compound & symmetry & system & functional & remark & result & experiment \\
\hline
ordered Ga$_{0.25}$Al$_{0.75}$P$_{0.25}$Sb$_{0.25}$As$_{0.5}$ & Amm2 & +2.4% (001) biaxial strain & SevenNet-0+D3(BJ) (machine-learned potential) & - & volume 23.6 Å³ per atom & - \\
TaW$_{4}$ & C2/m & -2.4% (001) biaxial strain & DFT-PBEsol & - & longest distance from Ta to its first shell of neighbours 2.819 Å; strain normal to the (001) plane 2.408 % & - \\
PtCoO2 & R-3m & -1.5% uniaxial strain along [11-20] & DFT-PBEsol & - & volume 10.0 Å³ per atom & - \\
ordered In$_{0.5}$Ga$_{0.5}$P$_{0.5}$As$_{0.5}$ & C2 & chemically ordered, I212121 & MACE-MPA-0 (machine-learned potential) & - & volume 25.1 Å³ per atom & - \\
ordered Ge$_{0.25}$Si$_{0.75}$O$_{2}$ & Immm & [010]–[100] shear strain: +4.5% & PET-OMat-S (machine-learned potential) & without LO-TO splitting & highest zone-center phonon frequency 879 cm⁻¹ & - \\
aluminum nitride & P$\bar{6}$m2 & - & rev-vdW-DF2 & - & bulk modulus 104 GPa & AlN (wurtzite, P63mc): bulk modulus = 210 GPa (300 K, adiabatic, derived from single-crystal stiffnesses) \\
CaLaTi$_{2}$O$_{6}$ & Fm$\bar{3}$m & cell parameters taken from CaLaRu$_{2}$O$_{6}$ & BLYP & - & density of states within about 0.2 eV of the Fermi level 0.279 states/eV per atom & - \\
TiSiC2 & P-4m2 & - & MACE-MPA-0 (machine-learned potential) & - & elastic constant C44 61.02 GPa; Poisson's ratio (Hill average) 0.373; longitudinal speed of sound in a polycrystal 7.797 km/s; transverse speed of sound in a polycrystal 3.507 km/s; elastic Debye temperature 520.9 K & - \\
Nb2PtCu & P4/mmm & on the lattice of Zr2PtCu & DFT (LDA) & - & density of states within about 0.2 eV of the Fermi level 1.313 states/eV per atom; mean Fermi velocity 2.556 10⁵ m/s & - \\
Pb$_{3}$Zn$_{2}$S$_{4}$Se & Cm & cell parameters taken from Pb$_{3}$Sn$_{2}$S$_{4}$Se & DFT-PBE & - & mean distance to the nearest neighbour 2.564 Å; mean distance from the Zn site to its 6 nearest neighbours 2.961 Å & - \\
ZrTiSe4 & - & sheet & PBE+SOC & - & density of states at the Fermi level 0.103 states/eV per atom & - \\
BiTiO$_{3}$ & Pm$\bar{3}$m & - & DFT-PBE & - & density of states within about 0.2 eV of the Fermi level 0.481 states/eV per atom & - \\
vanadium disulfide & - & two-dimensional structure & DFT-r2SCAN & doubtful & net magnetic moment 0.24 μB per atom & - \\
KFe2As2 & I4/mmm & - & DFT-r2SCAN & - & density of states within about 0.2 eV of the Fermi level 0.597 states/eV per atom; spin polarisation near the Fermi level -25.86 %; largest spin moment on one atom 1.384 μB & - \\
δ-yttrium dihydride & Fm$\bar{3}$m & - & optB88-vdW & - & lowest optical phonon at the zone centre (negative if imaginary) 906.1 cm⁻¹ & - \\
ThPt$_{2}$Si$_{2}$ & I4/mmm & - & PET-OMat-S (machine-learned potential) & - & formation energy -1.03 eV per atom & - \\